Crystal, Space group, System, Method, Result
Co5Pt6, Immm, -, TM, density of states within about 0.4 eV of the Fermi level 1.039 states/eV per atom; spin polarisation near the Fermi level -49.90 %; largest spin moment on one atom 2.034 μB
Cd1 Cu2 Ge1 Se2 Te2, #5, -2.4% biaxial strain in the (010) plane, PBEsol, "energy relative to the unstrained cell 5.976 meV/atom; mean in-plane stress, positive in tension -1.571 GPa"
V3Ru2, P4/mmm, -2% biaxial strain in the (110) plane, r2SCAN, strain normal to the (110) plane 1.962 %
HfZrGeO6, P3m1, -, PBEsol, mean electron effective mass 1.05 electron masses
intermetallic RbMg₄Bi₃, #123, -, LDA, volume 31 Å³ per atom
hafnium tantalum tungsten oxide HfTa₂WO₁₀, #75, at 10 GPa, r2SCAN, volume 12 Å³ per atom
P1 S2 Sc4 Se1, #10, -, PBEsol, density of states within about 0.2 eV of the Fermi level 0.422 states/eV per atom
NiZn7, Fm-3m, -2.4% biaxial strain in the (111) plane, r2SCAN, volume 13 Å³ per atom
intermetallic TiRhCuSn, #216, -, r2SCAN, volume 15 Å³ per atom
cesium gold iodide Cs₃Au₂I, #123, -, r2SCAN, elastic Debye temperature 109.2 K
yttrium indium aluminum oxide YInAl₂O₆, #8, -, r²SCAN+D3(BJ), mean electron effective mass 0.35 electron masses
vanadium gold aluminum boride V₄AuAlB₂, #187, on the lattice of V4AuAlC2, PBEsol, density of states within about 0.2 eV of the Fermi level 0.439 states/eV per atom; shear modulus (Hill average) 110.0 GPa; Young's modulus (Hill average) 281.9 GPa; elastic constant C11 344.7 GPa; elastic constant C12 148.8 GPa; elastic constant C13 144.2 GPa
Zr2CoNiSb2, P-4m2, on the lattice of Zr2CoNiBi2, r²SCAN+rVV10, density of states within about 0.2 eV of the Fermi level 0.455 states/eV per atom
C₁₀H₂CuF₁₂O₄, #2, -, r²SCAN+D3(BJ), largest spin moment on one atom 0.660 μB
intermetallic Ta₃W₃Ti₂, #71, at 4 GPa, PBEsol, calculated band gap 0.0 eV
Al2 Cu1 Ir2 Mn1 Zr2, #42, +0.75% biaxial strain in the (100) plane, r2SCAN, lattice constant a 8.659 Å; lattice constant b 8.861 Å; lattice constant c 12.76 Å; density 10.03 g/cm³; mean distance to the nearest neighbour 2.654 Å; shortest distance from Ir to its first shell of neighbours 2.657 Å